compound, symmetry, case, theory, remark, result, lab value
FeCo4Pt, P-6, -, r2SCAN, -, shear modulus 42 GPa; modulus of elasticity 117 GPa, -
monoclinic SnNbO3F, P21/c, "gap: HSE06, wavelength: 589, thickness: 500", "r2SCAN with independent particles and HSE06's gap, at 589 nm", -, n at 589 nm (for ħω < direct Eg) 2.33; Δn at 589 nm (for hν < direct Eg) 0.176, -
Mn2As, P4/nmm, -, r2SCAN, the magnetic order is undecided, site magnetic moment (max.) 3.99 Bohr magnetons; spontaneous magnetization 0.00 T; absolute value of the spin polarization at EF 0.00 %; ferromagnetic stabilization energy relative to the lowest competing magnetic order -121 meV per magnetic atom, "ordered moment 3.7 μB (for Mn, site I, neutron diffraction)"
trigonal CaIn3Ge4, P-3m1, -, r2SCAN, -, net magnetization 0.00 μB per atom, -
monoclinic TcNiSi2, P21, -, r2SCAN, -, ΔHf -0.47 eV atom⁻¹, -
chalcopyrite AgInS2, I-42d, -, G0W0@r2SCAN, -, smallest vertical gap minus band gap by single-shot GW on r2SCAN orbitals 0.00 eV, -
cubic Cu3MnO4, P-43m, -, r2SCAN+U, -, theoretical band-gap energy 0.00 eV, -
orthorhombic Ni3ZrO5, Pca21, -, r2SCAN+U, -, net magnetization 0.00 μB per atom, -